DFT results

Calculations on O vacancy with added H near the amorphous SiO₂/amorphous InGaZnO₄ interface (model 2) (d_int = 1.2 Å (in a-InGaZnO₄, from interface #1)) with DFT-r2SCAN (remark: one site in one model; the defect moves or rebonds away from this site; a nearby site is lower; a lower structure may be missing; the passivant doesn't stay bonded at the defect; binding against interstitial H probably comes from the glass's unlike sites, not an attraction; an unsure charge correction; its depth differs with its charge; not checked against measurements) yield an Eb(H) referenced to H interstitial 5.0 Å inside a-InGaZnO₄, bound > 0, EF = midgap of a-InGaZnO₄ of 1.61 eV.